Zr3SSe3Te2, freestanding sheet
functional: HSE06
remark: doubtful: this k-mesh is coarse for a metal
electron affinity χ: 4.74 eV